With rVV10, we obtain for C3H20Cl2N2O5Pt (P-1) a wavenumber of the lowest-lying optical phonon at the Brillouin zone centre (negative if imaginary) of -145.2 cm^-1. With PET-OMat-S (machine-learned potential), we obtain for ordered CdSnS0.5Se0.5Te (R3m) an average volume per atom of 27.5 A^3/atom.